Calculated properties

| Formula | Space group | Case | Theory | Remark | Result |
|---|---|---|---|---|---|
| ScNi5 | P6/mmm | - | PBE | - | formation energy from the elements -0.3 eV per atom |
| Ca2BiNbO6 | Amm2 | on the lattice of Pb2BiNbO6 | HSE06@PBE | - | calculated smallest direct gap 3.482 eV |
| SnSi4C5 | P3m1 | -2.4% biaxial strain in the (0001) plane | PET-OMat-S (machine-learned potential) | without LO-TO splitting | top zone-centre optical mode 922 cm⁻¹ |
| Li7Ge2 | Cmmm | on the lattice of Li7Sn2 | PET-OMAD-S (machine-learned potential) | - | G_VRH 14.50 GPa; isotropic Young's modulus in the Voigt–Reuss–Hill (VRH) scheme 33.56 GPa; ν_VRH 0.157; longitudinal sound velocity vl (polycrystalline) 4.141 km s⁻¹; transverse elastic wave velocity in the polycrystal 2.641 km s⁻¹; Debye temperature derived from elastic moduli 334.8 K |